DFT (r2SCAN) gives PtPd4Ca5 in P4/mmm a Re εr at 633 nm wavelength of -13 and an imaginary relative permittivity (2nk) at 633 nm of 8.8.
r2SCAN+rVV10 shifted to the HSE06 gap predicts that HfLa3Rb3S8 in R-3m has an energy at which direct absorption first reaches 1 per micrometre of 3.28 eV, a calculated onset energy in excess of the band gap Eg of 0.26 eV, an energy at which direct absorption first reaches 10 per micrometre of 3.66 eV, a direct contribution to the absorption coefficient at 589 nm of 0.00 per μm and a limiting efficiency of a 0.5-micrometre-thick solar cell based on the direct absorption spectrum of 2.7 %.
DFT (r2SCAN) predicts that YTi2Ru3 in P4/mmm has an electric field gradient Vzz at Y of -4.17 ×10²¹ V/m², an asymmetry parameter of the electric field gradient at Y of 0.00, an electric field gradient Vzz at Ti of -0.20 ×10²¹ V/m², an asymmetry parameter of the electric field gradient at Ti of 0.00, a magnitude of CQ(Ti) of 1.19 MHz and a highest Ti NQR frequency of 0.255 MHz.
DFT (r2SCAN) predicts that Hf in P63/mmc has an imaginary part of the interband dielectric function at 0.5 eV of 68, an imaginary part of the interband dielectric function at 0.75 eV of 56, an imaginary part of the interband dielectric function at 1 eV of 35, an imaginary part of the interband dielectric function at 1.25 eV of 29, an imaginary part of the interband dielectric function at 1.5 eV of 24 and an imaginary part of the interband dielectric function at 2 eV of 13.